r2SCAN on r2SCAN+rVV10 geometries run on OSG network (SiCOH) of composition Si22C22O33H66 with as many CH3 groups as silicon atoms, reaction Si-CH3 + H2O → Si-OH + CH4 of one molecule with one Si-CH3 bond, attack at the Si of one SiO3C1 unit, 1.84 Å bond picked for low saddle-point energy, leaving C attached to 3 H and 1 Si at 111°, 111° and 112° to this bond (remark: the same calculation in r2SCAN+rVV10 missed its lab check on reaction energies; the glass is a bond-switching model) finished: E_products − E_reactants (free molecule and empty glass as reactants, byproduct removed to the gas phase) = -1.35 eV